DFT results

Compound; System; Method; Shortest Rh(adsorbate)–Rh(surface) bond length [Å]; Nearest-neighbour O_ads–Rh_surf distance [Å]; Nearest-neighbour C_ads–Rh_surf distance [Å]; d_max(C-C) within the adsorbate [Å]; max. C-O bond length (adsorbate) [Å]; d(Rh–O) in the adsorbate [Å]
Rh(acac)(cod) adsorbed on Rh(211) precovered with 7.3 CO per nm²; 1.78 nm² cell, acac: acetylacetonate, cod: 1,5-cyclooctadiene; rev-vdW-DF2; 2.73; 2.04; 2.16; 1.54; 1.35; 2.12